Calculations on a (11-20) thin film of Ti2GaN (around 9 Å in thickness, indices relative to the ordered structure's axes, outermost Ti exchanged for Fe) with DFT-r2SCAN (remark: doubtful) yield an electron work function of 4.33 eV.
Calculations on the (11-20) surface plane of Mo2GaB (P63/mmc, hexagonal) (t_film = 7.7 Å) with DFT-r2SCAN yield a DOS near EF (about ±0.2 eV) of 0.596 states/eV per atom.
Calculations on a (101) film of Pt4AgCu5 (about 8 Å thick ({501} on the underlying tetragonal axes), with Ru for the outermost Cu) with DFT-PBEsol yield a DOS near EF (about ±0.2 eV) of 0.939 states/eV per atom, a spin polarisation near the Fermi level of -4.33 % and a maximum spin magnetic moment on a single atom of 0.394 Bohr magnetons.
With MACE-MPA-0 (machine-learned potential), we obtain for the (110) surface plane of Y2CuGa (P4/mmm, tetragonal) (t_film = 7.3 Å) a surface energy γ of 1.02 J/m².
Calculations on the (010) surface plane of PbCd2SeTe2 (Cm, monoclinic) (t_film = 9.0 Å) with DFT (LDA) yield an IP of 5.15 eV.
Calculations on PdCu2In (P4/mmm) with AM05 yield a DOS near EF (about ±0.4 eV) of 0.359 states/eV per atom.
Calculations on the (100) surface plane of YCuAs2 (I4/mmm, tetragonal) (t_film = 9.6 Å) with DFT-HSE06 yield a DOS near EF (about ±0.2 eV) of 0.204 states/eV per atom.
With DFT-r2SCAN, we obtain for a neutral Sb interstitial in In3GaSb4 (P-4m2) (32-atom cell) a maximum displacement of a host atom from its unrelaxed position of 2.245 Å.